Simulation summary

Q: What does r2SCAN-L give for Zr₃NbZn₂ in P4/mmm, No. 123?
A: The density of states N(E) averaged over approximately EF ± 0.2 eV is 0.934 states/eV per atom.

Task: estimate the MS0 result for Ir2MgGa in Fm-3m.
Answer: density of states N(E) averaged over approximately EF ± 0.2 eV 0.301 states/eV per atom and mean magnitude of the group velocity on the Fermi surface 8.796 10⁵ m/s

Task: estimate the DFT-PBEsol result for Rh₃Al in Pm-3m, No. 221 (same cell size and shape as Rh₃Ga).
Answer: density of states N(E) averaged over approximately EF ± 0.2 eV 0.966 states/eV per atom, mean magnitude of the group velocity on the Fermi surface 3.247 10⁵ m/s, directionally averaged bare plasma frequency 5.295 eV and (ρλ)_avg over directions 7.258 10⁻¹⁶ Ω m²

Q: What does DFT-HSE06 give for In₄NAs₂Bi in P3m1, No. 156?
A: The density of states N(E) averaged over approximately EF ± 0.2 eV is 0.148 states/eV per atom.

Task: estimate the WC result for Lu₂Ni₂GeSi in P-6m2, No. 187 (same cell size and shape as La₂Ni₂GeSi).
Answer: density of states N(E) averaged over approximately EF ± 0.2 eV 0.840 states/eV per atom

Q: What does DFT-PBEsol give for Hf₄PdAl in I422, No. 97?
A: The density of states N(E) averaged over approximately EF ± 0.2 eV is 1.036 states/eV per atom, the shear modulus (VRH average) is 23.80 GPa, the isotropic Young's modulus in the Voigt–Reuss–Hill (VRH) scheme is 67.31 GPa, the c11 is 169.7 GPa, the c12 is 113.2 GPa and the c13 is 108.6 GPa.

Task: estimate the TM result for ZrMo₂B₂ in I4/mmm, No. 139.
Answer: density of states N(E) averaged over approximately EF ± 0.2 eV 0.339 states/eV per atom

Q: What does HISS+SOC give for Nb3C2 in C2/m?
A: The density of states N(E) averaged over approximately EF ± 0.2 eV is 0.392 states/eV per atom.

Task: estimate the PBEsol+SOC result for ScCu₄Zn in F-43m, No. 216.
Answer: density of states N(E) averaged over approximately EF ± 0.2 eV 0.503 states/eV per atom

Task: estimate the TM result for YGaO₂Te in P4mm, No. 99.
Answer: density of states N(E) averaged over approximately EF ± 0.2 eV 0.117 states/eV per atom

Q: What does TM give for In5N3P2 in R3m?
A: The density of states N(E) averaged over approximately EF ± 0.2 eV is 0.071 states/eV per atom.

Task: estimate the WC result for Rh3CuAl4 in P4/mmm.
Answer: density of states N(E) averaged over approximately EF ± 0.2 eV 0.228 states/eV per atom

Q: What does vdW-DF3-opt1 give for Sc₃Pt₂Al in Immm, No. 71?
A: The density of states N(E) averaged over approximately EF ± 0.2 eV is 0.644 states/eV per atom.

Task: estimate the r2SCAN-L result for LaRu2In2C in P4/mmm.
Answer: density of states N(E) averaged over approximately EF ± 0.2 eV 0.565 states/eV per atom

Task: estimate the DFT-HSE06 result for Ti3CuAl2 in P4/mmm.
Answer: density of states N(E) averaged over approximately EF ± 0.2 eV 0.565 states/eV per atom, shear modulus (VRH average) 53.39 GPa, isotropic Young's modulus in the Voigt–Reuss–Hill (VRH) scheme 140.1 GPa, c11 162.0 GPa, c12 111.3 GPa and c13 103.8 GPa

Q: What does HSEsol give for PtNi₅ in Cmmm, No. 65?
A: The density of states N(E) averaged over approximately EF ± 0.2 eV is 0.346 states/eV per atom, the electron spin polarization in an energy window around EF is -43.28 % and the highest spin magnetic moment among all atomic sites is 1.098 μB.